DFT results

CoRh5Ir6 intermetallic [Immm]; r2SCAN; Rh–Ir nearest-neighbor distance: 2.66 Å; Co–Ir nearest-neighbor distance: 2.67 Å; NN Rh–Rh separation: 2.69 Å
Ni2AuIn intermetallic [I-4m2]; r2SCAN; E_form: -0.03 eV/atom
strontium rhodium platinum arsenide (Sr2RhPt3As4) [P-4m2]; r2SCAN; mean Sr Bader volume: 17.7 Å3; mean Rh Bader volume: 19.8 Å3; mean Pt Bader volume: 22.7 Å3; mean As Bader volume: 18.6 Å3
C2CeO6Tl [C2/c]; HSE06; calculated E_gap: 4.45 eV